DFT results

Formula, Space group, System, Theory, Remark, Workfunction [eV], experiment
Ti-Al compound TiAl, #164, "(101̄0) face, 7.7 Å thin film", DFT (LDA), -, 4.1, -
C54 TiSi2, Fddd, "(001) surface, 4.3 Å film", DFT-r2SCAN, -, 3.9, TiSi2 (Fddd): work function 3.95 eV
marcasite FeTe2, Pnnm, "(001) surface, 3.8 Å film", optB88-vdW, -, 4.6, -
TaS₂ (tantalum sulfide), -, 2D sheet, DFT-r2SCAN, -, 5.2, -
WTe2, -, "Nb substituting for W in a sheet, 12.5% Nb", DFT-PBEsol, -, 4.6, -
TiHfCN, P4/mmm, "(110) surface, 9.0 Å film", DFT (LDA), -, 3.5, -
FeB (iron boride), #62, "(001) face, 4.0 Å thin film", DFT-PBEsol, -, 4.9, FeB (Pnma): work function 3.6 eV
ordered AlTe₀.₅Se₀.₅, -, "mercury atom occupying an aluminum lattice site (Hg_Al) (next to 1 Al and 3 Te) in a sheet, 1 in every 18 substituted", DFT-PBE, doubtful, 5.3, -
Ni-Fe compound NiFe, #12, "(100) face, 8.3 Å thin film", DFT-PBE, -, 4.8, -
rock-salt HfN, Fm-3m, "(001) surface, 4.5 Å film", PBE+rVV10L, -, 3.0, HfN (Fm-3m): work function 3.7 eV
Co2Cu, P-3m1, "(10-10) surface, 6.4 Å film", DFT-PBEsol, -, 4.6, -
VWSi4, Cmmm, "(010) surface, 11.7 Å film", DFT-r2SCAN, -, 4.4, -